Calculated properties

r²SCAN+rVV10 shifted to the HSE06 gap run on monoclinic Sr5MnS6 in C2/m finished: n(0) = 2.13, electronic part of the relative permittivity (ε_el) = 4.52, index of refraction n for 589 nm light = 2.21, double refraction at long wavelengths = 0.004, birefringence at a wavelength of 589 nm = 0.005, Abbe no. = 19
r²SCAN shifted to the HSE06 gap run on tetragonal SmBi2O4I in P4/mmm finished: n(0) = 2.42, electronic part of the relative permittivity (ε_el) = 5.86, index of refraction n for 589 nm light = 2.58, double refraction at long wavelengths = 0.118, birefringence at a wavelength of 589 nm = 0.156, direct-transition absorption onset at α = 1 × 10⁴ cm⁻¹ = 2.59 eV
r²SCAN shifted to the HSE06 gap run on cubic Ba4CeZr3O12 in Im-3m finished: n(0) = 2.01, electronic part of the relative permittivity (ε_el) = 4.02, index of refraction n for 589 nm light = 2.04, Abbe no. = 37, direct-transition absorption onset at α = 1 × 10⁴ cm⁻¹ = 4.70 eV, calculated onset–gap separation (E_onset − E_gap) = 0.35 eV
r²SCAN shifted to the HSE06 gap run on monoclinic SrCaYRuO6 in Pc finished: n(0) = 2.21, electronic part of the relative permittivity (ε_el) = 4.88, index of refraction n for 589 nm light = 2.34, double refraction at long wavelengths = 0.027, birefringence at a wavelength of 589 nm = 0.042, Abbe no. = 8.6
r²SCAN shifted to the HSE06 gap run on MgAl6O10 in Cm finished: n(0) = 1.68, electronic part of the relative permittivity (ε_el) = 2.82, index of refraction n for 589 nm light = 1.69, double refraction at long wavelengths = 0.009, birefringence at a wavelength of 589 nm = 0.008, Abbe no. = 79; vs expt.: MgAl6O10 (spinel, Fd-3m): refractive index 1.7266 (at 589 nm, synthetic, MgO.3Al2O3)
r²SCAN shifted to the HSE06 gap run on MnCr2Se4 in Fd-3m finished: n(0) = 2.99, electronic part of the relative permittivity (ε_el) = 8.95, index of refraction n for 589 nm light = 3.85, direct-transition absorption onset at α = 1 × 10⁴ cm⁻¹ = 1.94 eV, calculated onset–gap separation (E_onset − E_gap) = 0.88 eV, direct-transition absorption onset at α = 10 × 10⁴ cm⁻¹ = 2.11 eV
r²SCAN+U shifted to the HSE06 gap run on triclinic NaLi2CoF6 in P1 finished: n(0) = 1.48, electronic part of the relative permittivity (ε_el) = 2.18, index of refraction n for 589 nm light = 1.49, double refraction at long wavelengths = 0.056, birefringence at a wavelength of 589 nm = 0.063, Abbe no. = 37
r²SCAN shifted to the HSE06 gap run on BaGa2O4 in Ama2 finished: n(0) = 1.75, electronic part of the relative permittivity (ε_el) = 3.07, index of refraction n for 589 nm light = 1.78, double refraction at long wavelengths = 0.026, birefringence at a wavelength of 589 nm = 0.027, Abbe no. = 42
r²SCAN shifted to the HSE06 gap run on triclinic Nd4PdO7 in P-1 finished: n(0) = 2.14, electronic part of the relative permittivity (ε_el) = 4.59, index of refraction n for 589 nm light = 2.23, double refraction at long wavelengths = 0.217, birefringence at a wavelength of 589 nm = 0.306, Abbe no. = 14
r²SCAN+rVV10 shifted to the HSE06 gap run on In2ZrF6 in P-3m1 finished: n(0) = 1.98, electronic part of the relative permittivity (ε_el) = 3.90, index of refraction n for 589 nm light = 2.25, double refraction at long wavelengths = 0.441, birefringence at a wavelength of 589 nm = 0.777, direct-transition absorption onset at α = 1 × 10⁴ cm⁻¹ = 2.56 eV
r²SCAN shifted to the HSE06 gap run on hexagonal La3AuSnS7 in P63 finished: n(0) = 2.61, electronic part of the relative permittivity (ε_el) = 6.81, index of refraction n for 589 nm light = 2.79, double refraction at long wavelengths = 0.069, birefringence at a wavelength of 589 nm = 0.080, Abbe no. = 11
r²SCAN shifted to the HSE06 gap run on LaPO4 in P6222 finished: n(0) = 1.64, electronic part of the relative permittivity (ε_el) = 2.68, index of refraction n for 589 nm light = 1.65, double refraction at long wavelengths = 0.047, birefringence at a wavelength of 589 nm = 0.049, Abbe no. = 64; vs expt.: LaPO4 (monazite, P21/c): refractive index 1.787 (at 589 nm, middle principal value)
r²SCAN+rVV10 shifted to the HSE06 gap run on triclinic C18H20N2NiO4 in P-1 finished: n(0) = 1.84, electronic part of the relative permittivity (ε_el) = 3.40, index of refraction n for 589 nm light = 1.91, double refraction at long wavelengths = 0.544, birefringence at a wavelength of 589 nm = 0.627, Abbe no. = 16
r²SCAN+rVV10 shifted to the HSE06 gap run on C4H6CuO5 in Pmn21 finished: n(0) = 1.63, electronic part of the relative permittivity (ε_el) = 2.66, index of refraction n for 589 nm light = 1.65, double refraction at long wavelengths = 0.053, birefringence at a wavelength of 589 nm = 0.059, Abbe no. = 49
r²SCAN shifted to the HSE06 gap run on trigonal AcGeRuO6 in P-31c finished: n(0) = 2.17, electronic part of the relative permittivity (ε_el) = 4.73, index of refraction n for 589 nm light = 2.30, double refraction at long wavelengths = 0.113, birefringence at a wavelength of 589 nm = 0.162, direct-transition absorption onset at α = 1 × 10⁴ cm⁻¹ = 2.70 eV
r²SCAN+rVV10 shifted to the HSE06 gap run on cubic Cs2HgGeCl6 in Fm-3m finished: n(0) = 2.23, electronic part of the relative permittivity (ε_el) = 4.99, index of refraction n for 589 nm light = 3.08, direct-transition absorption onset at α = 1 × 10⁴ cm⁻¹ = 2.27 eV, calculated onset–gap separation (E_onset − E_gap) = 1.01 eV, direct-transition absorption onset at α = 10 × 10⁴ cm⁻¹ = 2.27 eV
r²SCAN shifted to the HSE06 gap run on rhombohedral Sr3GeN3 in R-3 finished: n(0) = 2.56, electronic part of the relative permittivity (ε_el) = 6.54, index of refraction n for 589 nm light = 2.41, double refraction at long wavelengths = 0.472, birefringence at a wavelength of 589 nm = 1.098, direct-transition absorption onset at α = 1 × 10⁴ cm⁻¹ = 1.17 eV
r²SCAN shifted to the HSE06 gap run on trigonal RbKNbF6 in P-31c finished: n(0) = 1.43, electronic part of the relative permittivity (ε_el) = 2.05, index of refraction n for 589 nm light = 1.44, double refraction at long wavelengths = 0.015, birefringence at a wavelength of 589 nm = 0.016, direct-transition absorption onset at α = 1 × 10⁴ cm⁻¹ = 6.88 eV
r²SCAN+rVV10 shifted to the HSE06 gap run on monoclinic RhI3 in C2/m finished: n(0) = 2.86, electronic part of the relative permittivity (ε_el) = 8.19, index of refraction n for 589 nm light = 3.74, double refraction at long wavelengths = 0.231, birefringence at a wavelength of 589 nm = 0.503, direct-transition absorption onset at α = 1 × 10⁴ cm⁻¹ = 2.03 eV
r²SCAN+rVV10 shifted to the HSE06 gap run on orthorhombic CaAl2Te4 in Cccm finished: n(0) = 2.69, electronic part of the relative permittivity (ε_el) = 7.25, index of refraction n for 589 nm light = 2.94, double refraction at long wavelengths = 0.203, birefringence at a wavelength of 589 nm = 0.263, direct-transition absorption onset at α = 1 × 10⁴ cm⁻¹ = 3.06 eV
r²SCAN shifted to the HSE06 gap + spin-orbit coupling run on tetragonal Rb3TlI4 in I4/mmm finished: n(0) = 1.88, electronic part of the relative permittivity (ε_el) = 3.52, index of refraction n for 589 nm light = 1.96, double refraction at long wavelengths = 0.015, birefringence at a wavelength of 589 nm = 0.035, Abbe no. = 12
r²SCAN shifted to the HSE06 gap run on orthorhombic SrLaAl3O7 in Cmm2 finished: n(0) = 1.73, electronic part of the relative permittivity (ε_el) = 2.98, index of refraction n for 589 nm light = 1.75, double refraction at long wavelengths = 0.029, birefringence at a wavelength of 589 nm = 0.030, Abbe no. = 54
r²SCAN+rVV10 shifted to the HSE06 gap run on monoclinic KAgPuCl5 in C2/c finished: n(0) = 1.69, electronic part of the relative permittivity (ε_el) = 2.85, index of refraction n for 589 nm light = 1.71, double refraction at long wavelengths = 0.019, birefringence at a wavelength of 589 nm = 0.019, Abbe no. = 40
r²SCAN+rVV10 shifted to the HSE06 gap run on triclinic C11H11NOS2 in P-1 finished: n(0) = 1.95, electronic part of the relative permittivity (ε_el) = 3.81, index of refraction n for 589 nm light = 2.08, double refraction at long wavelengths = 0.685, birefringence at a wavelength of 589 nm = 0.911, direct-transition absorption onset at α = 1 × 10⁴ cm⁻¹ = 3.07 eV
r²SCAN+rVV10 shifted to the HSE06 gap run on orthorhombic CsLi2Br3 in Immm finished: n(0) = 1.73, electronic part of the relative permittivity (ε_el) = 3.01, index of refraction n for 589 nm light = 1.76, double refraction at long wavelengths = 0.019, birefringence at a wavelength of 589 nm = 0.021, Abbe no. = 38
r²SCAN shifted to the HSE06 gap run on orthorhombic CaYCuTe2S in Cmcm finished: n(0) = 2.88, electronic part of the relative permittivity (ε_el) = 8.31, index of refraction n for 589 nm light = 3.36, double refraction at long wavelengths = 0.098, birefringence at a wavelength of 589 nm = 0.280, direct-transition absorption onset at α = 1 × 10⁴ cm⁻¹ = 1.80 eV
r²SCAN+U shifted to the HSE06 gap run on tetragonal GaZrMoO6 in P42nm finished: n(0) = 2.35, electronic part of the relative permittivity (ε_el) = 5.51, index of refraction n for 589 nm light = 2.51, double refraction at long wavelengths = 0.055, birefringence at a wavelength of 589 nm = 0.030, direct-transition absorption onset at α = 1 × 10⁴ cm⁻¹ = 2.34 eV
r²SCAN shifted to the HSE06 gap run on cubic HfSnF6 in Fm-3m finished: n(0) = 1.51, electronic part of the relative permittivity (ε_el) = 2.27, index of refraction n for 589 nm light = 1.53, Abbe no. = 35, direct-transition absorption onset at α = 1 × 10⁴ cm⁻¹ = 5.77 eV, calculated onset–gap separation (E_onset − E_gap) = 0.00 eV
r²SCAN+rVV10 shifted to the HSE06 gap run on tetragonal FrSrAs in P4/nmm finished: n(0) = 2.49, electronic part of the relative permittivity (ε_el) = 6.20, index of refraction n for 589 nm light = 3.09, double refraction at long wavelengths = 0.058, birefringence at a wavelength of 589 nm = 0.135, direct-transition absorption onset at α = 1 × 10⁴ cm⁻¹ = 1.99 eV
r²SCAN+rVV10 shifted to the HSE06 gap run on trigonal RbCaNdCl6 in P-31c finished: n(0) = 1.63, electronic part of the relative permittivity (ε_el) = 2.65, index of refraction n for 589 nm light = 1.65, double refraction at long wavelengths = 0.015, birefringence at a wavelength of 589 nm = 0.016, Abbe no. = 42
r²SCAN+U shifted to the HSE06 gap run on tetragonal CrSnRuO6 in P42nm finished: n(0) = 2.73, electronic part of the relative permittivity (ε_el) = 7.44, index of refraction n for 589 nm light = 2.97, double refraction at long wavelengths = 0.157, birefringence at a wavelength of 589 nm = 0.804, direct-transition absorption onset at α = 1 × 10⁴ cm⁻¹ = 1.28 eV
r²SCAN+rVV10 shifted to the HSE06 gap run on triclinic C12H6N2S3 in P-1 finished: n(0) = 2.02, electronic part of the relative permittivity (ε_el) = 4.09, index of refraction n for 589 nm light = 2.16, double refraction at long wavelengths = 0.665, birefringence at a wavelength of 589 nm = 0.871, direct-transition absorption onset at α = 1 × 10⁴ cm⁻¹ = 2.70 eV